{"compound": "Sc₃NiAl₃Si₂", "system": "thin film exposing the (101̄0) face, about 11 Å thick (on the ordered crystal's own axes), with Mg for the outermost Sc", "method": "LDA", "density of states within about 0.2 eV of the Fermi level [states/eV per atom]": 0.469}
{"compound": "TiP2O6F2", "space_group": "P-3m1", "system": "sheet, 2 layers", "method": "HSE06+D3", "cleavage energy [J/m2]": 0.20}
{"compound": "Fe₅Al₈", "space_group": "No. 217", "method": "r2SCAN", "lattice constant a [Å]": 8.767}
{"compound": "Sc₃Ru₃Ge₂Si", "space_group": "No. 189", "method": "PBEsol", "density of states within about 0.4 eV of the Fermi level [states/eV per atom]": 0.328}
{"compound": "Zr₄PdAg", "space_group": "No. 123", "system": "(110) facet, 9.3 Å film", "method": "PBEsol", "work function [eV]": 3.77}
{"compound": "Mg₂Nb₂O₇", "space_group": "No. 12", "system": "(010) facet, 4.4 Å film", "method": "PBEsol", "electron affinity [eV]": 2.84}
{"compound": "Cu2HgGeSe2Te2", "space_group": "Fmm2", "system": "(110) surface, 6.0 Å film", "method": "HSE12", "ionization potential [eV]": 5.84}
{"compound": "Sc₂BiSbO₈", "space_group": "No. 71", "method": "DD-r²SCANH+SOC", "calculated band gap [eV]": 3.14}
{"compound": "AgIn₆Bi", "space_group": "No. 123", "method": "r2SCAN", "density of states within about 0.4 eV of the Fermi level [states/eV per atom]": 0.401}
{"compound": "MoRuNi", "system": "thin film exposing the (010) face, about 8 Å thick (on the ordered crystal's own axes), with Co for the outermost Ni", "method": "HSE06", "remark": "doubtful", "work function [eV]": 4.55}
{"compound": "Y₂IrSi₂", "space_group": "No. 127", "system": "(100) facet, 6.4 Å film", "method": "HISS+SOC", "remark": "doubtful: it includes the strain energy of another functional's geometry", "surface energy [J/m2]": 1.76}
{"compound": "rhombohedral BiAlO₃", "system": "Ga incorporated on the Bi sublattice (Ga_Bi), 1 in 8", "method": "PBEsol", "substitution energy [eV]": 0.19}